Calculated properties

## Y4AlSe2 [P21/m], neutral Al vacancy, 28-atom cell, from the pure elements
MACE-MPA-0 (machine-learned potential) results
defect formation energy: 1.58 eV

## Cd1 Pb5 Se3 Te3 [Pmm2], neutral vacant Te site (Va_{Te}) (site 3 of 3), 24-atom simulation cell, with respect to the elemental phases
PBEsol results
defect formation energy: 1.95 eV

## La3Zn2Ga [Cmmm], neutral La-on-Zn antisite, 24-atom cell, from the pure elements
r2SCAN results
defect formation energy: 1.03 eV

## Cu3 Ge4 La2 Pd1 [P-4m2], neutral Cu-on-La antisite (Cu_{La}), 30-atom simulation cell, with respect to the elemental phases
MACE-MPA-0 (machine-learned potential) results
defect formation energy: 4.27 eV

## Al4 Ge1 N6 Zn1 [Cm], neutral vacant Al site (Va_{Al}) (site 1 of 2), 36-atom simulation cell, with respect to the elemental phases
r²SCAN+rVV10 results
remark: doubtful: it includes the strain energy of another functional's geometry
defect formation energy: 9.23 eV

## Ag1 La5 Sn2 [I4/mmm], neutral La-on-Ag antisite (La_{Ag}), 32-atom simulation cell, with respect to the elemental phases
PBEsol results
defect formation energy: -0.46 eV

## As5 Ga4 In1 [I-4m2], neutral vacant As site (Va_{As}) (site 3 of 3), 30-atom simulation cell, with respect to the elemental phases
MS1 results
remark: doubtful: it includes the strain energy of another functional's geometry
defect formation energy: 3.52 eV

## C1 Si13 [Imm2], neutral native Si interstitial (Si_{i}), 28-atom simulation cell, C-rich chemical potentials
PBEsol results
defect formation energy: 1.56 eV

## Co3 Mo1 W2 [Pmm2], neutral Mo-on-W antisite (Mo_{W}) (next to 9 Co, 1 Mo and 2 W), 36-atom simulation cell, with respect to the elemental phases
PBEsol results
defect formation energy: 0.01 eV

## Hf1 Ir1 Rh2 [P4/mmm], neutral Rh-on-Hf antisite (Rh_{Hf}), 32-atom simulation cell, with respect to the elemental phases
MACE-MPA-0 (machine-learned potential) results
defect formation energy: 3.48 eV

## Ba3 Ca1 Mg2 [P4/mmm], neutral vacant Ca site (Va_{Ca}), 24-atom simulation cell, with respect to the elemental phases
HSE06 results
remark: doubtful: it includes the strain energy of another functional's geometry
defect formation energy: 0.79 eV

## Al2 As1 Ga1 Sb2 [Cm], neutral vacant Al site (Va_{Al}) (next to 1 As and 3 Sb), 36-atom simulation cell, with respect to the elemental phases
HSE06 results
remark: doubtful: it includes the strain energy of another functional's geometry
defect formation energy: 3.64 eV

## BaOs4Sb12 skutterudite, neutral vacant Os site (Va_{Os}), 34-atom simulation cell, with respect to the elemental phases
r2SCAN results
defect formation energy: 1.14 eV

## Ni6 Ti1 Zn1 [P4/mmm], neutral vacant Zn site (Va_{Zn}), 32-atom simulation cell, with respect to the elemental phases
PET-OMat-S (machine-learned potential) results
defect formation energy: 2.43 eV

## Ag2 Ga2 S1 Te3 [C2], neutral S-on-Te antisite (S_{Te}) (site 1 of 2), 32-atom simulation cell, with respect to the elemental phases
MACE-MPA-0 (machine-learned potential) results
defect formation energy: -0.09 eV

## Al1 Pt9 Sn2 [P4/mmm], neutral vacant Sn site (Va_{Sn}), 24-atom simulation cell, with respect to the elemental phases
HSE06 results
remark: doubtful: it includes the strain energy of another functional's geometry
defect formation energy: 3.47 eV

## Pd2NiTe6 [P-31m], neutral Te vacancy, 27-atom cell, from the pure elements
PET-OMat-S (machine-learned potential) results
defect formation energy: 1.10 eV

## Na1 P1 Se3 [P-1], neutral vacant Se site (Va_{Se}) (site 1 of 3), 30-atom simulation cell, with respect to the elemental phases
SG4 results
defect formation energy: 0.96 eV

## In2 Ir1 Mg4 Pd1 [P-6m2], neutral vacant Mg site (Va_{Mg}) (next to 3 In, 1 Ir, 4 Mg and 3 Pd), 32-atom simulation cell, with respect to the elemental phases
HSE06 results
remark: doubtful: it includes the strain energy of another functional's geometry
defect formation energy: 0.81 eV

## Si3 Sn1 [P-4m2], neutral vacant Si site (Va_{Si}) (site 1 of 5), 24-atom simulation cell, Sn-rich chemical potentials
HSE06 results
remark: doubtful: it includes the strain energy of another functional's geometry
defect formation energy: 2.86 eV

## Bi5 Ca2 In1 [I4/mmm], neutral native In interstitial (In_{i}), 32-atom simulation cell, with respect to the elemental phases
r2SCAN results
defect formation energy: 1.29 eV

## Ni7 V1 [P-6m2], neutral vacant Ni site (Va_{Ni}) (site 2 of 3), 24-atom simulation cell, Ni-rich chemical potentials
r2SCAN results
defect formation energy: 1.52 eV

## BaSe2O5 [C2/c], neutral O vacancy (site 1 of 3), 32-atom cell, from the pure elements
HSE06+D3(BJ) results
remark: doubtful: it includes the strain energy of another functional's geometry
defect formation energy: 2.28 eV

## Y2RhCoC [P4/mmm], neutral Rh-on-Co antisite, 30-atom cell, from the pure elements
r²SCAN+rVV10 results
defect formation energy: -0.34 eV

## Hf1 O4 Zn2 [Imma], neutral vacant Zn site (Va_{Zn}) (4-fold site), 28-atom simulation cell, with respect to the elemental phases
LDA results
defect formation energy: 6.26 eV

## Ca3 S1 Te2 [P63/mmc], neutral vacant S site (Va_{S}), 36-atom simulation cell, with respect to the elemental phases
r²SCAN+D3(BJ)+SOC results
remark: doubtful: it includes the strain energy of another functional's geometry
defect formation energy: 5.55 eV

## InGa2Al2N5 [Imm2], neutral In-on-Al antisite, 30-atom cell, from the pure elements
HSE06 results
defect formation energy: 3.62 eV

## Pt1 S8 Sn1 Ti2 [P3m1], neutral vacant Ti site (Va_{Ti}) (site 2 of 2), 36-atom simulation cell, with respect to the elemental phases
HSE06 results
remark: doubtful: it includes the strain energy of another functional's geometry
defect formation energy: 5.79 eV

## Al1 Ga1 In3 Sb5 [Imm2], neutral vacant In site (Va_{In}) (site 2 of 3), 30-atom simulation cell, with respect to the elemental phases
SevenNet-0+D3(BJ) (machine-learned potential) results
defect formation energy: 1.09 eV

## Cs1 F6 K1 Se1 [P312], neutral interstitial Li atom (Li_{i}), 27-atom simulation cell, with respect to the elemental phases
r²SCAN+D3(BJ) results
remark: doubtful: it includes the strain energy of another functional's geometry
defect formation energy: 0.73 eV

## Br4 Cs2 In1 K1 [P2/m], neutral Cs-on-K antisite (Cs_{K}), 32-atom simulation cell, with respect to the elemental phases
HSE06 results
remark: doubtful: it includes the strain energy of another functional's geometry
defect formation energy: 0.14 eV

## Al2 Ca2 Ga1 [C2/m], neutral vacant Ca site (Va_{Ca}) (15-fold site), 30-atom simulation cell, with respect to the elemental phases
HSE06 results
remark: doubtful: it includes the strain energy of another functional's geometry
defect formation energy: 2.51 eV